Computed values

Formula & Symmetry & System & Method & Remark & +1/0 charge-state transition energy at the dislocation core, referenced to the bulk valence band edge [eV] & 0/-1 charge-state transition energy at the dislocation core, referenced to the bulk valence band edge [eV] & ε(+1/0) − E$_{VBM}$ in the bulk [eV] & ε(0/-1) − E$_{VBM}$ in the bulk [eV] \\
\hline
SiC & F$\bar{4}$3m & Fe_Si at the Si core of the 90° Shockley partial dislocation, Burgers vector 1/6⟨112⟩, line along ⟨110⟩, glide plane (111), core structure: glide set, with the double-period reconstruction, one defect per 12.3 Å of line & r²SCAN & not checked against measurements & 0.83 & 1.59 & 0.65 & 0.93 \\